optB88-vdW predicts that TaCo3 in Fmmm, No. 69 has an electronic density of states near the Fermi level (within about 0.4 eV) of 1.255 states/eV per atom, a spin polarization near EF of -30.92 % and a maximum local spin moment of 0.877 Bohr magnetons. PBEsol+U predicts that Ni2PbO4 in Fd-3m has an electronic density of states near the Fermi level (within about 0.4 eV) of 0.180 states/eV per atom, a spin polarization near EF of 96.57 % and a maximum local spin moment of 1.729 Bohr magnetons. GGA-PBEsol gives MoAu5 in C2/m, No. 12 an electronic density of states near the Fermi level (within about 0.4 eV) of 0.642 states/eV per atom, a spin polarization near EF of 11.63 %, a frequency of the highest optical mode at Γ in the computed cell of 191.7 cm^-1 and a maximum local spin moment of 0.622 Bohr magnetons. r²SCAN+rVV10 predicts that Pb3TeSe8 in R-3m, No. 166 has an electronic density of states near the Fermi level (within about 0.4 eV) of 0.520 states/eV per atom. AM05 gives Zr3TiZn2N2 in Pm, No. 6 an electronic density of states near the Fermi level (within about 0.4 eV) of 0.489 states/eV per atom. N12 gives MgCdRh2Ge in Cm, No. 8 an electronic density of states near the Fermi level (within about 0.4 eV) of 0.437 states/eV per atom and a ΔH_mix relative to Mg2Rh2Ge (Immm) and Cd2Rh2Ge (Immm) of -0.767 meV/atom. BLYP gives Fr2Li2ZnCuPo4 in C222, No. 21 an electronic density of states near the Fermi level (within about 0.4 eV) of 0.474 states/eV per atom. vdW-DF-cx predicts that V3CrMo in Cmcm, No. 63 has an electronic density of states near the Fermi level (within about 0.4 eV) of 1.145 states/eV per atom. DFT-LDA gives Pt2SnPdSe8 in P-1, No. 2 an electronic density of states near the Fermi level (within about 0.4 eV) of 0.241 states/eV per atom. r2SCAN meta-GGA gives Y2CrN in C2/m, No. 12 an electronic density of states near the Fermi level (within about 0.4 eV) of 0.531 states/eV per atom, a spin polarization near EF of 4.30 %, a frequency of the highest optical mode at Γ in the computed cell of 403.8 cm^-1 and a maximum local spin moment of 4.171 Bohr magnetons. r2SCAN meta-GGA gives Hf2Ta3VC6 in P-3m1, No. 164 an electronic density of states near the Fermi level (within about 0.4 eV) of 0.308 states/eV per atom. GGA-PBEsol gives Al3N2As in P3m1 (on the lattice of Ga3N2As) an electronic density of states near the Fermi level (within about 0.4 eV) of 0.196 states/eV per atom. SG4 gives WTiAl10 in P312, No. 149 an electronic density of states near the Fermi level (within about 0.4 eV) of 0.510 states/eV per atom. DFT-LDA gives ScCo3B2 in P6/mmm, No. 191 an electronic density of states near the Fermi level (within about 0.4 eV) of 0.610 states/eV per atom. HSE06 hybrid DFT gives RuPb2 in I4/mcm, No. 140 (on the lattice of RuSn2) an electronic density of states near the Fermi level (within about 0.4 eV) of 0.471 states/eV per atom and a frequency of the highest optical mode at Γ in the computed cell of 238.8 cm^-1. optB88-vdW gives Sc3RuAg2 in P4/mmm, No. 123 an electronic density of states near the Fermi level (within about 0.4 eV) of 0.761 states/eV per atom.